Calculations on an S atom (in C2H7NSSb; bonded to H and Sb) of the adsorbed product of the step O-Sb(NMe2)2* + H2S → O-Sb(NMe2)(SH)* + HNMe2 (earlier: Sb(NMe2)3 binds at O-H and loses NMe2 as HNMe2) on α-cristobalite SiO2(101) surface with 4.9 single silanol groups per nm² (areal coverage of 0.61 per square nanometer) with r²SCAN ΔSCF on r²SCAN+rVV10 geometries (remark: its lab check passed, but had no case like this; the product may have lower forms; less sure, as electrons probably drifted into a level that the hole pulls down) yield a BE(S 2p3/2) relative to E_vac of the surface prior to adsorption (single-line experimental calibration) of 168.49 eV.
Calculations on an S atom (bonded to 2 H, and to Hf of the surface; donating 2 H bonds to O) of intact adsorbed H2S on hydroxylated monoclinic HfO2(001), with 7.6 bridging OH per nm² (coverage 0.95 per nm²) with PBEsol ΔSCF on r²SCAN+rVV10 geometries (remark: its lab check passed, but had no case like this) yield a BE(S 2p3/2) relative to E_vac of the surface prior to adsorption (single-line experimental calibration) of 168.72 eV.
With RPBE ΔSCF on r²SCAN+rVV10 geometries, we obtain for an S atom (bonded to 3 Ta of the surface) of reacted EtSH (split into C2H5 (on Ta), S (on Ta) and H (on Ta)) on bare θ-TaN(0001), ending in Ta (areal coverage of 1.12 per square nanometer) (remark: its lab check passed, but had no case like this; the surface is metastable, as it has a lower form; other products may be lower) a S 2p3/2 binding energy (referenced to the Fermi level, calibrated to one measured line) of 161.58 eV.
With HSE06 ΔSCF on r²SCAN+rVV10 geometries, we obtain for an S atom (bonded to H and C, and to Zr of the surface; donating an H bond to O) of intact adsorbed HexSH on monoclinic ZrO2(-111) hydroxylated to 4.5 bridged OH groups/nm² (areal coverage of 0.75 per square nanometer) (remark: its lab check passed, but had no case like this; at best metastable, as a reacted form is lower) a BE(S 2p3/2) relative to E_vac of the surface prior to adsorption (single-line experimental calibration) of 168.35 eV.
Calculations on an added S atom (bonded to 1 O at 1.67 Å, 1 Ga at 2.28 Å and 1 In at 2.57 Å; 1.6 Å into the amorphous InGaZnO4 from the interface) at an O vacancy with added S (charge +2; 1.6 Å into the amorphous InGaZnO4 from the interface) in a stack of amorphous Al2O3 on amorphous InGaZnO4 with r²SCAN ΔSCF on HSE06 geometries (remark: atoms' shifts narrowly missed their lab check; one small model of the interface) yield a S 2p3/2 core level to amorphous InGaZnO4 VBM energy separation (calibrated to one measured peak) of 162.26 eV.
Calculations on an added S atom (bonded to 3 O at 1.47 to 1.59 Å; 0.9 Å into the amorphous Al2O3 from the interface) at an O vacancy with added S (charge +6; 0.9 Å into the amorphous Al2O3 from the interface) in a stack of a-Al2O3-coated a-InGaZn4O7 with PBEsol ΔSCF on HSE06 geometries (remark: atoms' shifts narrowly missed their lab check; one small model of the interface; includes a wider rearrangement of the stack; an unsure alignment; atoms move off their sites; the passivant doesn't stay bonded at the defect) yield a core-level S 2p3/2 binding energy (on a scale that puts the mean O 1s line of the amorphous Al2O3 at 531 eV, calibrated to one measured line of each element) of 168.56 eV.